First-principles data

crystal & symmetry & case & method & remark & result \\
\hline
ordered In0.75Al0.25As0.5Sb0.5 & #156 & -1% uniaxial deformation along [0001] & DFT (r2SCAN) & - & energy relative to the unstrained cell 0.949 meV/atom; uniaxial stress, positive in tension -0.993 GPa \\
Cd3PBrI2 & Pm & -1.5% uniaxial strain along [010] & DFT (r2SCAN) & - & energy relative to the unstrained cell 0.872 meV/atom; uniaxial stress, positive in tension -0.532 GPa \\
AlP & P42/mnm & -3% biaxial strain in the (100) plane & DFT (r2SCAN) & - & energy relative to the unstrained cell 13.99 meV/atom; mean in-plane stress, positive in tension -3.402 GPa \\
TaPd & #129 & +1.6% uniaxial deformation along [100] & EAM (force field) & - & energy relative to the unstrained cell 0.760 meV/atom; uniaxial stress, positive in tension 0.925 GPa \\
ZrSSe & #156 & (0001)-plane biaxial strain: +3%, cell clamped out of plane & PET-MAD-S 1.6+D3(BJ) (machine-learned potential) & - & energy relative to the unstrained cell 20.36 meV/atom; mean in-plane stress, positive in tension 4.276 GPa \\
YMn2Ga2C & #123 & -3% [100] uniaxial strain, lateral dimensions fixed & MACE-MPA-0 (machine-learned potential) & - & energy relative to the unstrained cell 10.48 meV/atom; uniaxial stress, positive in tension -7.967 GPa \\
Au & Fm-3m & +3% uniaxial strain along [001] & PET-MAD-S 1.6 (machine-learned potential) & - & energy relative to the unstrained cell 2.767 meV/atom; uniaxial stress, positive in tension 1.653 GPa \\
ScGaN2 & R-3m & +1% uniaxial strain along [0001] & r2SCAN+rVV10 & - & energy relative to the unstrained cell 1.344 meV/atom; uniaxial stress, positive in tension 4.209 GPa \\
CsRbSn2O3 & R-3m & -2.4% biaxial strain in the (10-10) plane, other dimensions held & SCAN+rVV10 & - & energy relative to the unstrained cell 7.271 meV/atom; mean in-plane stress, positive in tension -1.897 GPa \\
silver aluminum disulfide (AgAlS2) & #156 & biaxially strained by +0.75% in the (11-20) plane & DFT (LDA) & - & energy relative to the unstrained cell 1.202 meV/atom; mean in-plane stress, positive in tension 1.443 GPa \\
zirconium dialuminide (ZrAl2) & #191 & -4.5% uniaxial deformation along [1-100] & DFT (r2SCAN) & doubtful & energy relative to the unstrained cell 24.20 meV/atom \\
Ga2AlP3 & #119 & (001)-plane biaxial strain: +1.5%, cell clamped out of plane & TM & - & energy relative to the unstrained cell 4.709 meV/atom; mean in-plane stress, positive in tension 2.691 GPa \\
InGeGaTe3 & #107 & (100)-plane biaxial strain: +2%, cell clamped out of plane & PET-OMat-S (machine-learned potential) & - & energy relative to the unstrained cell 5.167 meV/atom; mean in-plane stress, positive in tension 1.371 GPa \\
rock-salt CaO & Fm-3m & +3% shear strain between [110] and [001] & MS2 & - & energy relative to the unstrained cell 3.159 meV/atom; shear stress 2.394 GPa \\
rhombohedral elemental antimony & - & biaxially strained by +1% in the (11-20) plane & vdW-DF3-opt2 & - & energy relative to the unstrained cell 1.296 meV/atom; mean in-plane stress, positive in tension 0.692 GPa \\
beta-vanadia & - & (001)-plane biaxial strain: +2.4%, cell clamped out of plane & SCAN+rVV10 & doubtful: the cell isn't fully relaxed & energy relative to the unstrained cell 10.65 meV/atom; mean in-plane stress, positive in tension 6.415 GPa \\
ordered Si0.5Sn0.5 & #69 & biaxially strained by -0.8% in the (010) plane & DFT (PBEsol) & - & energy relative to the unstrained cell 1.384 meV/atom; mean in-plane stress, positive in tension -0.889 GPa \\
SnSi3 & P-3m1 & +4.5% uniaxial strain along [0001] & DFT (PBEsol) & - & energy relative to the unstrained cell 21.29 meV/atom; uniaxial stress, positive in tension 6.418 GPa \\
Cs2RbTlPd2S4 & #8 & strained +2.25% in shear between [001] and [010] & DFT (r2SCAN) & - & energy relative to the unstrained cell 1.009 meV/atom; shear stress 0.507 GPa \\
SbS2 & #12 & biaxially strained by +1% in the (001) plane & PET-MAD-S 1.6+D3(BJ) (machine-learned potential) & - & energy relative to the unstrained cell 1.237 meV/atom; mean in-plane stress, positive in tension 0.842 GPa \\
ordered Mg0.8Zn0.2O & #166 & (0001)-plane biaxial strain: +1.6%, cell clamped out of plane & DFT (PBEsol) & - & energy relative to the unstrained cell 5.658 meV/atom; mean in-plane stress, positive in tension 6.217 GPa \\
stannite Cu2HgGeS4 & I-42m & +1.12% shear strain between [001] and [110] & DFT (r2SCAN) & - & energy relative to the unstrained cell 0.301 meV/atom; shear stress 0.434 GPa \\
tetragonal SrCuO2 & - & +0.75% uniaxial deformation along [100] & PET-OMAD-S (machine-learned potential) & - & energy relative to the unstrained cell 0.423 meV/atom; uniaxial stress, positive in tension 1.380 GPa \\
Ba3Au2Zn2As4 & #164 & +1.5% uniaxial deformation along [1-100] & r2SCAN+D4 & - & energy relative to the unstrained cell 1.482 meV/atom; uniaxial stress, positive in tension 1.314 GPa \\
ordered ZnTe0.5Se0.5 & #8 & biaxially strained by +1.6% in the (001) plane & DFT (r2SCAN) & - & energy relative to the unstrained cell 1.450 meV/atom; mean in-plane stress, positive in tension 0.484 GPa \\
ordered Rb0.5K0.5LiSe & #99 & biaxially strained by +1.5% in the (110) plane & DFT (r2SCAN) & - & energy relative to the unstrained cell 1.926 meV/atom; mean in-plane stress, positive in tension 0.773 GPa \\
ordered Mg0.5Hg0.5O & #166 & +2.4% [0001] uniaxial strain, lateral dimensions fixed & DFT (PBEsol) & - & energy relative to the unstrained cell 9.436 meV/atom; uniaxial stress, positive in tension 9.389 GPa \\
AgGaSe2 & P-4m2 & +2.4% uniaxial strain along [110], other dimensions held & LAK & - & energy relative to the unstrained cell 2.797 meV/atom; uniaxial stress, positive in tension 1.415 GPa \\
ZrGeO4 & Cmmm & +0.75% biaxial strain in the (001) plane & rigid-ion Morse (force field) & - & energy relative to the unstrained cell 1.973 meV/atom; mean in-plane stress, positive in tension 3.785 GPa \\
cubic barium difluoride & - & biaxially strained by -2% in the (001) plane & DFT (PBEsol) & - & energy relative to the unstrained cell 5.513 meV/atom; mean in-plane stress, positive in tension -2.027 GPa \\
T′-lanthanum copper oxide & - & biaxially strained by -2% in the (001) plane & PET-OMAD-S (machine-learned potential) & - & energy relative to the unstrained cell 5.166 meV/atom; mean in-plane stress, positive in tension -2.523 GPa \\
carborundum (SiC) & #156 & +1.5% uniaxial deformation along [11-20] & Vashishta (force field) & - & energy relative to the unstrained cell 2.295 meV/atom; uniaxial stress, positive in tension 4.760 GPa \\